When KNaCuAs [Ama2, No. 40] is calculated with B1WC, the volume is 24.2 Å³ per atom.
When Pb3SrO4 [Cmmm] is calculated with HSE, the highest zone-centre vibration of the computed cell is 408.0 cm⁻¹.
We ran PBEsol+SOC on MgMnPt2 [Pmmm, No. 47] and found that its net magnetic moment is 0.00 μB per atom.
We ran PET-OMAD-S (machine-learned potential) on Sn2CN4 [Aea2, No. 41] and found that its formation energy is 0.25 eV per atom.
We ran HSE on CdZn2S2Te [Imm2, No. 44] (on the lattice of MgZn2S2Te) and found that its calculated band gap is 1.60 eV.
We ran GGA-PBEsol on SnCdHg3S5 [R3m, No. 160] (remark: doubtful: the gap is so narrow that the bands may be inverted) and found that its hole mass (harmonic mean over directions) is 0.945 m_e.
When CsClF2 [C2/m, No. 12] is calculated with AFQMC, the cohesive energy is 2.714 eV/atom.
When KFeF6 [R-3m, No. 166] is calculated with B3LYP (remark: without LO-TO splitting), the highest zone-center phonon frequency is 666 cm⁻¹.
When Y2RuSi [Amm2] is calculated with MACE-MPA-0 (machine-learned potential), the volume is 22.0 Å³ per atom.
We ran rev-vdW-DF2 on TaWS3Te [P3m1, No. 156] (remark: without LO-TO splitting) and found that its highest zone-center phonon frequency is 386 cm⁻¹.
When Ti2GaN [R-3m, No. 166] (+2.25% shear strain between [1-100] and [0001]) is calculated with HSE, the density of states within about 0.2 eV of the Fermi level is 0.290 states/eV per atom, the mean Fermi velocity is 4.320 10⁵ m/s, the energy relative to the unstrained cell is 2.105 meV/atom and the shear stress is 2.362 GPa.
We ran DD-RSH-CAM on KAlPH [P6_3mc, No. 186] (on the lattice of RbAlPH) and found that its calculated smallest direct gap is 3.995 eV.
When Al5NPAs3 [Cm, No. 8] is calculated with GGA-PBEsol, the hole mass (harmonic mean over directions) is 0.422 m_e and the highest zone-centre vibration of the computed cell is 648.1 cm⁻¹.
When LiZrPdAl [F-43m, No. 216] is calculated with WC, the volume is 15.8 Å³ per atom.
We ran r²SCAN on Sc2ZrPdPt2 [C2/c] (+1% biaxial strain in the (001) plane) and found that its longest distance from Zr to its first shell of neighbours is 2.795 Å and its strain normal to the (001) plane is -0.825 %.
When AsOBr [P4/nmm, No. 129] is calculated with vdW-DF-cx, the formation energy is -0.91 eV per atom.
When BaTi2Ir2 [I4/mmm, No. 139] is calculated with GGA-PBEsol, the formation energy is -0.51 eV per atom.
When CaAgMgSi2 [I-4m2, No. 119] is calculated with GGA-PBEsol, the formation energy is -0.38 eV per atom.
We ran PET-OMAD-S+D3(BJ) (machine-learned potential) on SrCa2P2 [P-3m1, No. 164] and found that its volume is 26.3 Å³ per atom.
We ran PET-OMat-S (machine-learned potential) on Ga3Al3P2Sb4 [P3m1, No. 156] (+1.5% uniaxial strain along [11-20]) and found that its lowest optical phonon at the zone centre (negative if imaginary) is 29.89 cm⁻¹.
When Sc2RhSn [P4/mmm, No. 123] is calculated with r²SCAN, the resistivity times mean free path, ρλ (in the basal plane) is 15.92 10⁻¹⁶ Ω m² and the resistivity times mean free path, ρλ (along c) is 15.04 10⁻¹⁶ Ω m².
We ran HSE on ordered Cd0.75Hg0.25Pt [I4/mmm, No. 139] and found that its calculated band gap is 0.00 eV.
We ran DFT-LDA on YHOSe [P2_1/m, No. 11] and found that its mean electron effective mass is 1.46 electron masses.
In the lab, unstrained ZrC (Fm-3m) shows a zone-centre TO phonon of 13 THz (zone-centre optical mode, TO and LO not distinguished). We ran PET-OMAD-S (machine-learned potential) on rock-salt zirconium carbide (+1.5% biaxial strain in the (110) plane) (remark: without LO-TO splitting) and found that its highest zone-center phonon frequency is 424 cm⁻¹.